Calculated properties

| compound | symmetry | system | lab value | method | electron affinity (EA) [eV] |
|---|---|---|---|---|---|
| Cs3Y2Br9 | R-3c | (11-20) surface, ending in 2 Br over 2 Cs, from the bulk band edges | - | HSE06 | 1.65 |
| YAgW2O8 | C2/m | (11-1) surface, ending in half a plane of O over half a plane of O and Ag, from the bulk band edges | - | HSE06 | 4.08 |
| rhombohedral tetraboron carbide(10-11) slab | - | top layer a half layer of B, then C, from the bulk band edges | - | r²SCAN | 4.88 |
| MgHg4S5 | P3m1 | (10-10) surface, ending in Hg5S5 over Mg2Hg3S5, from the bulk band edges | - | r²SCAN+rVV10 | 5.69 |
| monoclinic PbZr3O7(001) slab | P2_1/m, No. 11 | top layer O, then O and Zr, from the bulk band edges | - | HSE06 | 1.77 |
| hexagonal AgCuGa2O4(10-10) slab | P-6m2, No. 187 | top layer CuO2, then 2 Ga, from the bulk band edges | - | HSE06 | 4.20 |
| triclinic LaAg(SeO4)2(01-1) slab | P-1, No. 2 | top layer O, then a half layer of O, LaSe and O, from the bulk band edges | - | HSE06 | 3.28 |
| tetragonal Al2GeSe(101) slab | I-42d, No. 122 | top layer a half layer of Al, then Se, from the bulk band edges | - | r²SCAN | 3.60 |
| spurrite Ca5Si2O8(CO3) | - | (100)-oriented surface, top layer a half layer of Ca, then O, O, O, Ca, SiO, SiO, Ca, O, O, O, 2 Ca and O, from the bulk band edges | - | r²SCAN | -0.82 |
| AuRhS2 | R-3m | (11-20) surface, ending in AuRhS2 over AuRhS2, from the bulk band edges | - | HSE06 | 4.60 |
| orthorhombic La3Gd5O12(111) slab | I2_12_12_1, No. 24 | top layer 2 O, then O, from the bulk band edges | - | HSE06 | 1.10 |
| tetragonal NbVO4(110) slab | I4_1md, No. 109 | top layer 2 O, then NbV, from the bulk band edges | - | r²SCAN+U | 5.20 |
| monoclinic Sr3CuIrO6(110) slab | C2/c, No. 15 | top layer O, then Sr, from the bulk band edges | - | r²SCAN | 3.10 |
| LaY7O12 | I212121 | (011) surface, ending in YO3 over 2 Y, from the bulk band edges | - | HSE06 | 0.40 |
| powellite (calcium molybdenum oxide) | - | (001)-oriented surface, top layer 2 O, then CaMo, from the bulk band edges | - | r²SCAN | 3.99 |
| YAgZrS4 | Imma | (110) surface, ending in half a plane of Ag over S, from the bulk band edges | - | r²SCAN | 4.60 |
| monoclinic AgSbAsO6(11-3) slab | C2/c, No. 15 | top layer O, then a half layer of Ag, AsO2 and O, from the bulk band edges | - | r²SCAN | 6.82 |
| monoclinic Sr2V3O8(31-1) slab | C2/m, No. 12 | top layer O, then O and V, from the bulk band edges | - | HSE06 | 3.10 |
| Rb2PdH4 | P42/mnm | (100) surface, ending in H over Rb2PdH2, from the bulk band edges | - | r²SCAN | 1.53 |
| Mg8ZnN6 | P63/mcm | (10-10) surface, ending in Mg3N2 over Mg2ZnN2, from the bulk band edges | - | r²SCAN | 2.74 |
| orthorhombic silicon dioxide(010) slab | Ibam, No. 72 | top layer O, then Si, from the bulk band edges | SiO2 (phase not stated): electron affinity 0.9 eV | HSE06 | 2.74 |
| monoclinic Na3(HSO4)(SO4) | P2_1/c, No. 14 | (010)-oriented surface, top layer a half layer of Na, then O, from the bulk band edges | - | r²SCAN | -0.72 |
| stannite Cu2HgGeS4(101) slab | I-42m, No. 121 | top layer a half layer of Hg, then S, from the bulk band edges | - | HSE06 | 4.41 |
| orthorhombic Ba2CuF6(001) slab | Cmce, No. 64 | top layer a half layer of F, then F, from the bulk band edges | - | HSE06 | 3.16 |